Calculated properties

When InRuSc (space group No. 107) is calculated with GGA-PBEsol, the bulk modulus is 128 GPa. When half-Heusler RhHfAs is calculated with PET-MAD-S 1.6 (machine-learned potential), the bulk modulus is 149 GPa. When BaVNiAs2 (space group I-4m2) is calculated with r²SCAN, the bulk modulus is 68 GPa. We ran SevenNet-l3i5 (machine-learned potential) on Al₆Ga₂N₇P (space group No. 156) and found that its bulk modulus is 158 GPa. When BiCuRb₅Sb (space group No. 160) is calculated with HSE06, the bulk modulus is 13 GPa. We ran PET-MAD-S 1.6 (machine-learned potential) on Al₃Pt₂La₂Mg (space group No. 8) and found that its bulk modulus is 78 GPa. We ran GGA-PBEsol on CdPb₃SSe₃ (space group No. 8) and found that its bulk modulus is 57 GPa. When Bi₂CuK₅ (space group No. 166) is calculated with GGA-PBEsol, the bulk modulus is 15 GPa. When SnCdPb₂Te₄ (space group No. 10) is calculated with SevenNet-0 (machine-learned potential), the bulk modulus is 38 GPa. When RuV₂Ti (space group No. 216) is calculated with PET-OMAD-S (machine-learned potential), the bulk modulus is 195 GPa. We ran LDA on PbHgMgSiP₄ (space group No. 82) and found that its bulk modulus is 72 GPa. When In₂SrI₄ (space group No. 12) is calculated with SevenNet-0 (machine-learned potential), the bulk modulus is 7 GPa.